Computed values

Crystal  Space group  Case  Functional  Result
trigonal TaWMoAs3  P3m1  on the lattice of TaWMoP3  DFT-PBEsol  mean distance to the closest neighbouring atom 2.459 Å; mean bond length between the As site and its 6 nearest neighbours 2.468 Å
rhombohedral CdSnPBi  R3m  -  DFT-PBE  theoretical density 6.058 g/cc; mean distance to the closest neighbouring atom 2.646 Å; lattice constant a 4.472 Å; c lattice constant 22.37 Å; mean bond length between the P site and its 4 nearest neighbours 2.583 Å
trigonal ZrCSi2Te8  P3m1  -  PBE+D3(BJ)  mean atomic volume 53.9 Å³/atom
rhombohedral SrNi3VO8  R-3m  -  PBE+U  mean atomic volume 13.2 Å³/atom